First-principles data

## oxygen interstitial in low-density a-InGaZnO4 with a density of 5.24 g cm⁻³, at a site where it rests at charge 0 as a peroxide ion, with O bonded to Ga at 1.91 Å, Ga at 1.95 Å, and O bonded to In at 2.17 Å
HSE06 (relaxed in HSE06) results
remark: a learned potential made the glass; not checked against measurements, and a related check on crystals missed; one site in one model; a lower form of another sort isn't counted
effective electron correlation energy (U): -0.67 eV